First-principles data

Calculations on a Co-for-Ge substitution in rutile GeO2 (space group P4_2/mnm, No. 136) (most stable geometry for each charge state) with DD-r²SCAN (remark: the supercell may bias an open shell's anisotropy; not checked against measurements) yield a slope of the defect formation energy versus biaxial strain in the (001) plane (tensile positive) for charge state 0 of 58 meV/% and a ∂E_form/∂ε for [100] uniaxial loading with free lateral relaxation, tensile strain positive, charge 0 of 15 meV/%. With r2SCAN, we obtain for interstitial H in non-crystalline In-Ga oxide of metal ratio In:Ga = 1:2 (q = -1, H–In = 1.86 and 1.97 Å, nearest O at 2.58 Å from H) (remark: a learned potential made the glass; this method's wavenumbers just missed their lab check) a highest harmonic wavenumber of H of 1338 cm-1 and a q_Bader(H) of -0.41 e. Calculations on the second transition state in the aqueous cleavage of the Si-O bond of Si(OSi(OH)3)(OH)2-OSi(OH)3 (a cluster model of SiO2) by water (3 further explicit waters, in pure water, associative path; at this point: H transfer) with B3LYP-D4/C-PCM yield a d(Si–O) for the bond to the leaving group of 1.900 Å and an imaginary frequency magnitude of 557 cm-1. Calculations on the reaction Hf(NMe2)4 → C8H23HfN4* + H* (by C-H scission; Hf(NMe2)4 = tetrakis(dimethylamido)hafnium) at a full inhibitor layer of ethanethiol (bound by EtSH → C2H5S* + ½ H2; 6.3 per nm²) on clean Ru(0001) (1.57 nm² supercell) with r²SCAN+rVV10 yield a Bader charge on the reacting Ru atom in the transition state of 0.11 e, a Bader charge on the reacting C atom in the transition state of 0.44 e and a Bader charge on the reacting H atom in the transition state of -0.10 e. With r²SCAN+rVV10, we obtain for an inhibitor layer of butanoic acid (bound by nPrCOOH + OH* → C4H7O2* + H2O) on a-HfO2 slab with 6.7 surface OH per nm² (1.19 nm² supercell) (remark: this method missed its lab check on layers' densities and losses; one patch of a glass that a learned potential made) a saturation packing density, limited by available sites or by a loss of over 1.0 eV in energy gain relative to the first molecule of 5.0 molecules per nm². With rev-vdW-DF2, we obtain for the reaction BC* → B* + C* on Ni/Si-terminated NiSi(111) (remark: this method missed its lab check) an activation energy from the adsorbed reactant of 1.29 eV. With PBE0-D3(BJ)//ωB97X-D3(BJ), we obtain for the gas-phase ion-pair formation e⁻ + AlH(NEt2) → Al(NEt2)⁺ + H⁻ + e⁻ (remark: not checked against measurements) a thermodynamic threshold (T = 0 K) of 8.68 eV. Calculations on an ordered monolayer of the carboxylic acid C13H10O2 (R-COOH → RCOO* + ½ H2, R = biphenyl-4-yl) on clean W(110) with BEEF-vdW on rev-vdW-DF2 geometries (remark: not checked against measurements; a small difference, which magnifies errors; at one density or more, a carboxylate has bent over, and binds through its carbon too) yield a ΔE_rxn per additional molecule for a coverage change from 3.54 to 4.04 nm⁻² (exothermic if negative) of -4.7 eV. With RPBE + defect scattering theory, we obtain for interstitial Cl in molybdenum silicide MoSi2 (space group I4/mmm, No. 139) (remark: not checked against measurements; only the initial slope, as a whole at.% may add far less; may not be converged with the cell's size) a direction-averaged residual resistivity per atomic percent in the dilute limit of 65.6 μΩ cm per at.%. Calculations on the gas-phase reaction Ge(NEt2)2 → Ge(NHEt)(NEt2) + C2H4 with r²SCAN-D4//PBE0-D3(BJ) (remark: not checked against measurements) yield a ΔH_rxn at 298 K of 61.0 kJ mol⁻¹. With RPBE//rev-vdW-DF2, we obtain for the bond scission of adsorbed BH2Cl that gives BHCl* and H* on molybdenum (110) (remark: not checked against measurements) a reaction energy for separately adsorbed reactants and products of -0.05 eV. Calculations on the reaction H* + H* → H2(g) (recombinative desorption) at an adatom and the nearest rest atom (Ge-H and Ge-H) on otherwise clean 2×2 adatom reconstruction of Ge(111) (1.66 nm² surface cell) with r²SCAN+rVV10 (remark: other bonds change too) yield a transition-state interatomic distance of the H–H bond made in the reaction of 0.88 Å, a TS bond length of the shorter of the two Ge–H bonds that are cleaved of 1.90 Å, a TS bond length of the longer of the two Ge–H bonds that are cleaved of 2.00 Å and a lower bound on the imaginary vibrational wavenumber of the transition state of 138 cm-1.